[vdW-DF2] In₄GaAlSb₆ (Pmm2), In-site Pb (site 2 of 4), 1 out of 8 (remark: doubtful: it includes the strain energy of another functional's geometry): ΔE_sub = 0.12 eV
[SCAN] Ca2TeF2 (I4/mmm), La substituting for Ca, 1 in 10 (remark: doubtful: it includes the strain energy of another functional's geometry): ΔE_sub = 0.82 eV
[HSE06] Nb₄WC₂N₃ (P3m1), C-site O (site 1 of 2), 1 out of 8: ΔE_sub = -3.92 eV
[PET-MAD-S 1.6+D3(BJ) (machine-learned potential)] chalcopyrite CuGaSe₂, Cu-site Au, 1 out of 10: ΔE_sub = 0.89 eV
[PBEsol] L12 NbRu₃ (Pm3̄m), Nb-site Sc, 1 out of 8 (remark: doubtful): ΔE_sub = 0.48 eV
[r2SCAN+rVV10] CaScNi₂Al₄ (Amm2), Ca-site Y, 1 out of 4: ΔE_sub = -0.94 eV
[r2SCAN] Al₆NAsSb₄ (C2), Sb-site Se (site 1 of 4), 1 out of 16: ΔE_sub = -1.23 eV
[PBEsol] K₃PdH₅ (P4/mbm), K-site Sr (10-fold site), 1 out of 12: ΔE_sub = -0.04 eV
[HSE06] wurtzite-stannite Cu₂ZnSnS₄, Zn-site Ag, 1 out of 4 (remark: doubtful: it includes the strain energy of another functional's geometry): ΔE_sub = 2.17 eV
[HSE06] Pt₃B (P6₃22), B-site C, 1 out of 6 (remark: doubtful: it includes the strain energy of another functional's geometry): ΔE_sub = 2.38 eV
[HSE06] Sr₃Cu₂O₅ (Immm), O-site F (site 2 of 3), 1 out of 25 (remark: doubtful: it includes the strain energy of another functional's geometry): ΔE_sub = -2.17 eV
[PBEsol] Cu2ZnGeTe4 (I-4), Cd substituting for Zn, 1 in 4: ΔE_sub = 0.19 eV
[PBEsol] Ca₂AsH (Cmcm), Ca-site Pb (12-fold site), 1 out of 16: ΔE_sub = 2.53 eV
[r2SCAN+rVV10] Ni₂AgCuIn₈ (P422), Ni-site Fe (site 2 of 2), 1 out of 4: ΔE_sub = 0.85 eV
[TM] Mo₇CrN₈ (P3m1), Mo-site W (site 3 of 3), 1 out of 14 (remark: doubtful: it includes the strain energy of another functional's geometry): ΔE_sub = 0.41 eV
[r2SCAN] In7Sn3 (P63mc), Pb substituting for In (6-fold site), 1 in 28: ΔE_sub = -0.13 eV
[PBEsol] Gd₅Se₂O₁₀Br₃ (C2/m), Se-site In, 1 out of 4 (remark: doubtful: the run may have ended in a false, metastable or unconverged electronic or spin state): ΔE_sub = 0.74 eV
[PET-OMat-S+D3(BJ) (machine-learned potential)] ordered Sc₀.₂In₀.₈N (Cm), In-site Sn (site 4 of 4), 1 out of 12: ΔE_sub = -0.15 eV
[PBEsol] In₂SnTe (I4̄2d), In-site Zn, 1 out of 16: ΔE_sub = 0.44 eV
[LDA] CaLaCuTe₃ (Cmcm), Cu-site Hg, 1 out of 6 (remark: doubtful: it includes the strain energy of another functional's geometry): ΔE_sub = 0.73 eV
[r2SCAN] La₂Rh₂In (P4/mbm), La-site Y, 1 out of 12: ΔE_sub = -0.02 eV
[BEEF-vdW] monoclinic YNbO₄, O-site H (4-fold site), 1 out of 16: ΔE_sub = 5.42 eV
[PBEsol] TaVMo₆ (P4/mmm), Ta-site Sc, 1 out of 4: ΔE_sub = 0.90 eV
[MACE-MPA-0+D3(BJ) (machine-learned potential)] TiO₂-II, Ti-site As, 1 out of 8: ΔE_sub = 5.95 eV